aqueous cleavage of the Si-As bond of SiH2(OH)-AsH2 (a cluster model of arsenic-doped silicon) by F⁻ with NH4⁺, associative mechanism, 3 additional explicit waters, preformed etchant complex at 1 mol/L by ωB97M-V/C-PCM//B3LYP-D4 (remark: this method missed its lab check) => Gibbs energy of the product complex relative to the separated reactants (25 °C) -36.9 kJ/mol
aqueous reaction of the HF2⁻ ion with ZrF3-NH2 (a model cluster for the oxidised surface of zirconium nitride) that breaks the Zr–N bond, plus 3 explicit H2O, etchant conc. 1 M, route beginning with attachment of the incoming group to the metal by LC-ωPBE-D3(BJ)/SMD//B3LYP-D4 (remark: this method missed its lab check; includes the metal's uptake of water; the metal may hold too few waters) => Gibbs energy of the product complex relative to the separated reactants (25 °C) -208.5 kJ/mol
the aqueous cleavage of the Si-O bond of SiF3-OAl(OH)2(H2O) (a cluster model of a silicate of Al) by water, 3 further explicit waters, in pure water, associative path by PBE0-D3(BJ)/SMD//B3LYP-D4 (remark: this method missed its lab check; includes the metal's uptake of water; the metal may hold too few waters; forms with a further bridge, which can be much lower, were left out) => Gibbs energy of the product complex relative to the separated reactants (25 °C) 14.6 kJ/mol
breaking of the Ge-O bond in a cluster model of SiGe oxide, Ge(OH)3-OSiH3, on reaction with HF in the aqueous phase, microsolvated by 4 extra waters, 1 mol/L etchant, associative route by LC-ωPBE-D3(BJ)/SMD//B3LYP-D4 (remark: this method missed its lab check) => Gibbs energy of the product complex relative to the separated reactants (25 °C) 27.2 kJ/mol
OH⁻-induced Si–Si cleavage of SiF3-SiH2SiH3 in water (cluster model for Si), microsolvated by 3 extra waters, 1 mol/L etchant, associative route by ωB97M-V/C-PCM//B3LYP-D4 (remark: this method missed its lab check) => Gibbs energy of the product complex relative to the separated reactants (25 °C) -179.1 kJ/mol
Si-N bond breaking by aqueous NH4⁺/HF2⁻ etchant in the Si nitride model cluster SiH(OH)2-NHSiH3, associative mechanism, 3 additional explicit waters, preformed etchant complex at 1 mol/L by ωB97M-V/SMD//B3LYP-D4 (remark: this method missed its lab check) => Gibbs energy of the product complex relative to the separated reactants (25 °C) -20.9 kJ/mol
reaction of the HF2⁻ anion with SiF3–Ge(SiH3)3 (model compound for SiGe) that cleaves the Si–Ge linkage in water, microsolvated by 3 extra waters, 1 mol/L etchant, associative route by PBE0-D3(BJ)/SMD//B3LYP-D4 (remark: this method missed its lab check) => Gibbs energy of the product complex relative to the separated reactants (25 °C) -101.5 kJ/mol
the aqueous cleavage of the Si-Si bond of SiH(NH2)2-SiH3 (a cluster model of silicon-rich nitride) by F⁻, 3 further explicit waters, etchant at 1 mol/L, associative path by r2SCAN-D4/SMD//B3LYP-D4 (remark: this method missed its lab check) => Gibbs energy of the product complex relative to the separated reactants (25 °C) -81.8 kJ/mol
aqueous cleavage of the Sn-O bond of Sn(OH)3-OZn(OH)(H2O)2 (a cluster model of an oxide of In, Ga, Zn or Sn, such as IGZO or ITO) by H2O2 (keeping its O-O bond), plus 3 explicit H2O, etchant conc. 1 M, route beginning with attachment of the incoming group to the metal by ωB97M-V/SMD//B3LYP-D4 (remark: this method missed its lab check; includes the metal's uptake of water; the metal may hold too few waters; forms with a further bridge, which can be much lower, were left out) => Gibbs energy of the product complex relative to the separated reactants (25 °C) -74.8 kJ/mol
aqueous etch step in which HF2⁻ breaks the Si-N bond of Si(NH2)2-NH in silicon nitride modeled as the ring cluster Si(NH2)2NH(SiH2NH)3, microsolvated by 3 extra waters, 1 mol/L etchant, associative route by r2SCAN-D4/SMD//B3LYP-D4 (remark: this method missed its lab check) => Gibbs energy of the product complex relative to the separated reactants (25 °C) -63.1 kJ/mol
the aqueous cleavage of the Sn-O bond of Sn(OH)2F-OSn(OH)3 (a cluster model of SnO2) by H2O2 (keeping its O-O bond), 3 further explicit waters, etchant at 1 mol/L, a path on which the metal first binds the new group by ωB97M-V/C-PCM//B3LYP-D4 (remark: this method missed its lab check; includes the metal's uptake of water; the metal may hold too few waters; forms with a further bridge, which can be much lower, were left out) => Gibbs energy of the product complex relative to the separated reactants (25 °C) -61.0 kJ/mol
the aqueous cleavage of the Ge-Si bond of GeH(OH)2-SiH3 (a cluster model of SiGe) by OH⁻ with N(CH3)4⁺, 3 further explicit waters, etchant at 1 mol/L, its parts already together, associative path by LC-ωPBE-D3(BJ)/SMD//B3LYP-D4 (remark: this method missed its lab check) => Gibbs energy of the product complex relative to the separated reactants (25 °C) -19.2 kJ/mol
silicon–silicon bond cleavage of SiH3–SiH3 by water in aqueous solution, modelling silicon, model with 6 extra explicit waters, reacting associatively in pure water by DLPNO-CCSD(T)/CBS//B3LYP-D4 plus ωB97M-V/SMD solvation (remark: this method missed its lab check) => Gibbs energy of the product complex relative to the separated reactants (25 °C) -48.5 kJ/mol
Si–O bond cleavage in Si(OH)3-OSi(OSiH3)3 (a cluster model of SiO2) by H3PO4 in aqueous solution, microsolvated by 3 extra waters, 1 mol/L etchant, associative route by ωB97M-V/SMD//B3LYP-D4 (remark: this method missed its lab check) => Gibbs energy of the product complex relative to the separated reactants (25 °C) 34.8 kJ/mol
aqueous cleavage of the Si-H bond of Si(OSiH3)(SiH3)2-H (a cluster model of silicon's native oxide) by HF with H3O⁺, associative mechanism, 3 additional explicit waters, preformed etchant complex at 1 mol/L by ωB97M-V/C-PCM//B3LYP-D4 (remark: this method missed its lab check) => Gibbs energy of the product complex relative to the separated reactants (25 °C) -64.8 kJ/mol
aqueous cleavage of the Si-O bond of Si(OPO(OH)2)(OSiH3)2-OSiH3 (a cluster model of SiO2) by water (helped by H3PO4), microsolvated by 3 extra waters, 1 mol/L etchant, associative route by LC-ωPBE-D3(BJ)/SMD//B3LYP-D4 (remark: this method missed its lab check) => Gibbs energy of the product complex relative to the separated reactants (25 °C) 5.0 kJ/mol
aqueous cleavage of the Si-N bond of Si(SiH3)2(NH2)-NHSiH3 (a cluster model of silicon-rich nitride) by water, model with 3 extra explicit waters, reacting associatively in pure water by LC-ωPBE-D3(BJ)/SMD//B3LYP-D4 (remark: this method missed its lab check) => Gibbs energy of the product complex relative to the separated reactants (25 °C) -24.7 kJ/mol
breaking of the Ge-O bond in a cluster model of SiGe oxide, Ge(OH)3-OSiH3, on reaction with H3PO4 in the aqueous phase, microsolvated by 4 extra waters, 1 mol/L etchant, associative route by ωB97M-V/SMD//B3LYP-D4 (remark: this method missed its lab check) => Gibbs energy of the product complex relative to the separated reactants (25 °C) 22.0 kJ/mol
the aqueous cleavage of the Si-Ge bond of Si(OH)3-Ge(GeH3)3 (a cluster model of SiGe) by HF2⁻, 3 further explicit waters, etchant at 1 mol/L, associative path by ωB97M-V/SMD//B3LYP-D4 (remark: this method missed its lab check) => Gibbs energy of the product complex relative to the separated reactants (25 °C) -87.1 kJ/mol
breaking of the Hf-O bond by aqueous F⁻ in hafnium silicate modeled as the cluster Hf(OSiH3)2(OH)-OSiH3, plus 3 explicit H2O, etchant conc. 1 M, route beginning with attachment of the incoming group to the metal by r2SCAN-D4/SMD//B3LYP-D4 (remark: this method missed its lab check; includes the metal's uptake of water; the metal may hold too few waters; forms with a further bridge, which can be much lower, were left out) => Gibbs energy of the product complex relative to the separated reactants (25 °C) -52.3 kJ/mol
the aqueous cleavage of the Sc-N bond of Sc(OH)F(H2O)-NHSc(OH)2(H2O) (a cluster model of ScN) by HF2⁻, 3 further explicit waters, etchant at 1 mol/L, a path on which the metal first binds the new group by PBE0-D3(BJ)/SMD//B3LYP-D4 (remark: this method missed its lab check; includes the metal's uptake of water; the metal may hold too few waters; forms with a further bridge, which can be much lower, were left out) => Gibbs energy of the product complex relative to the separated reactants (25 °C) -181.8 kJ/mol
the aqueous cleavage of the Si-N bond of SiH(OH)2-NHSiH3 (a cluster model of silicon nitride) by F⁻ with NH4⁺, 3 further explicit waters, etchant at 1 mol/L, its parts already together, associative path by LC-ωPBE-D3(BJ)/SMD//B3LYP-D4 (remark: this method missed its lab check) => Gibbs energy of the product complex relative to the separated reactants (25 °C) -5.5 kJ/mol
GeH(GeH3)2-H + Br2 reaction (Ge–H oxidation, aqueous, Ge cluster model), oxidation by a one-step mechanism, 1 mol dm⁻³ etchant, 3 explicit water molecules added by ωB97M-V/SMD//B3LYP-D4 (remark: this method missed its lab check) => Gibbs energy of the product complex relative to the separated reactants (25 °C) -203.4 kJ/mol
the aqueous cleavage of the Si-C bond of Si(OH)2F-CH3 (a cluster model of a low-k organosilicate) by NH2O⁻, 3 further explicit waters, etchant at 1 mol/L, associative path by ωB97M-V/C-PCM//B3LYP-D4 (remark: this method missed its lab check) => Gibbs energy of the product complex relative to the separated reactants (25 °C) -118.9 kJ/mol